First-principles data

Crystal; Symmetry; Case; measured; Method; Remark; Result
Ba4Pd8As4BiSb3; Amm2; -; -; DFT (PBEsol); doubtful: it relaxed to a cell whose proportions differ from the given one's by over 8%; "electronic DOS in a window of about ±0.4 eV centered on the Fermi energy 0.432 states/eV per atom; enthalpy of mixing ΔH_mix from the I4/mmm end members BaPd₂AsSb and BaPd₂AsBi 0.308 meV/atom"
CoNb₂Si₂; C2/m; (100)-oriented surface, d_slab = 8.4 Å; -; hybrid DFT (HSE06); -; electronic DOS in a window of about ±0.2 eV centered on the Fermi energy 0.348 states/eV per atom
GaP; R3̄m; (0001)-oriented surface, d_slab = 12.7 Å; GaP (F-43m): work function = 4.7 eV; DFT (r2SCAN); -; E_vac − EF 4.6 eV
FeMn₂; C2/c; (001)-oriented surface, d_slab = 9.8 Å; -; DFT (r2SCAN); -; specific surface energy 3.0 J m⁻²
RhIr₆Mo; P6̄m2; neutral interstitial nitrogen (Nᵢ), supercell size: 24 atoms, reference: pure elements; -; DFT (r2SCAN); doubtful; formation enthalpy 2.5 eV
Al₄Ag₂La₃; -; (001) film, thickness t ≈ 8 Å (ordered-cell indices), Mg substitution at the outermost Al sites; -; DFT (PBEsol); -; E_vac − EF 3.3 eV
ordered Cd₀.₃₇₅Hg₀.₅Zn₀.₁₂₅S; Pm; neutral interstitial copper (Cuᵢ), supercell size: 32 atoms, reference: pure elements; -; DFT (PBEsol); -; formation enthalpy 1.4 eV
Al₅IrNi₂Co₂; C2/m; -; -; MS2; -; computed band gap Eg 0.0 eV
ZrTeS₄; C2/m; sheet, 2 ML; -; r²SCAN+D3(BJ); -; E_vac − E_VBM 6.1 eV
ordered Sr₂Si₀.₅Ge₀.₅O₄; F222; -; -; PBEsol+D3(BJ); doubtful: it includes the strain energy of another functional's geometry; enthalpy of mixing ΔH_mix from the Fddd end members Sr₂GeO₄ and Sr₂SiO₄ 4.654 meV/atom
Ir₅Mo₄Mg; P4/mmm; (110)-oriented surface, d_slab = 7.8 Å; -; DFT (PBEsol); doubtful; electronic DOS in a window of about ±0.2 eV centered on the Fermi energy 0.907 states/eV per atom
ZrTi2Se6; -; sheet; -; vdW-DF2; -; computed HOMO-LUMO gap 0.000 eV
SrHOI; C2/m; neutral vacancy on the hydrogen sublattice (V_H), 32-atom supercell; -; DFT (r2SCAN); -; "total spin moment per cell 1 Bohr magnetons; maximum local spin moment 0.565 Bohr magnetons"
ordered YSc₂.₅In₀.₅N₄; P4/mmm; neutral vacancy on the scandium sublattice (V_Sc) (site 1 of 2), supercell size: 32 atoms, reference: pure elements; -; DFT (PBEsol); doubtful; formation enthalpy 8.9 eV
IrIn2O6; P42/mnm; (001) surface, 19.7 Å film; -; hybrid DFT (HSE06); -; maximum local spin moment 1.368 Bohr magnetons
GaAg₂BS₄; C2; -; -; PET-OMAD-S (machine-learned potential); -; average volume per atom 18 Å³ per atom
GeSi4C2; Cm; -; -; hybrid DFT (HSE06); -; electronic DOS in a window of about ±0.4 eV centered on the Fermi energy 0.134 states/eV per atom
PuOBr; P4/nmm; (100)-oriented surface, d_slab = 4.0 Å; -; DFT (r2SCAN); -; net spin moment 1.7 μB per atom
GaTi₃; Pmmn; (100)-oriented surface, d_slab = 9.2 Å; -; DFT (PBEsol); -; specific surface energy 2.1 J m⁻²
Zn₂PdTi; F4̄3m; -; -; DFT (r2SCAN); -; electronic DOS in a window of about ±0.4 eV centered on the Fermi energy 0.459 states/eV per atom
Sc2ZrCoCu2Al3; Amm2; (010) surface, 11.3 Å film; -; DFT (PBEsol); -; electronic DOS in a window of about ±0.2 eV centered on the Fermi energy 0.860 states/eV per atom
In₂Sc₃Mg; -; (10-10) film, ~9 Å slab cut parallel to {211} of the cubic parent structure, with Ga occupying the outermost In sites; -; HSEsol; -; electronic DOS in a window of about ±0.2 eV centered on the Fermi energy 0.690 states/eV per atom
HgSn₃Pb₂Te₆; P1̄; neutral tin antisite on the tellurium site (Sn_Te) (next to 2 Hg, 1 Pb and 3 Sn), 36-atom supercell; -; r²SCAN+rVV10; -; electronic DOS in a window of about ±0.4 eV centered on the Fermi energy 0.272 states/eV per atom
GaZn₃Ca; I4mm; tin-for-gallium substitution (Sn_Ga), 1 out of 5; -; SOGGA; -; electronic DOS in a window of about ±0.4 eV centered on the Fermi energy 0.389 states/eV per atom
Sn₂CdBeAs₄; I4̄; (100)-oriented surface, d_slab = 14.5 Å; -; DFT (PBEsol); -; electron affinity χ 4.0 eV
Ag₃Ba₂Se₂S₂; I4/mmm; (100)-oriented surface, d_slab = 9.5 Å; -; rev-vdW-DF2; -; electronic DOS in a window of about ±0.2 eV centered on the Fermi energy 0.286 states/eV per atom
Au₆Pd₂Cr; C2/m; (001)-oriented surface, d_slab = 12.1 Å; -; TM; not the ground state; net spin moment 0.4 μB per atom
InPd₄Pt₂; C2/m; (100)-oriented surface, d_slab = 8.6 Å; -; DFT (r2SCAN); -; E_vac − EF 4.8 eV
Al₂In₃NP₄; Cm; neutral vacancy on the phosphorus sublattice (V_P) (next to 2 Al and 2 In), 30-atom supercell; -; DFT (r2SCAN); -; "mean outward NN displacement Δr around the defect -0.034 Å; largest atomic shift in the host crystal 0.552 Å"
Co₈RuS₈; I4/mmm; selenium-for-sulfur substitution (Se_S) (4-fold site), 1 out of 16; -; mBEEF; doubtful: it includes the strain energy of another functional's geometry; energy of substitution 0.6 eV
Ga4Al2P3Sb3; Pm; Zn substituting for Ga (next to 1 P and 3 Sb), 1 in 8; -; DFT (LDA); doubtful: it includes the strain energy of another functional's geometry; energy of substitution 0.4 eV
BaCdOSe; P63mc; Al substituting for Cd, 1 in 8; -; r²SCAN+D4; -; energy of substitution -0.7 eV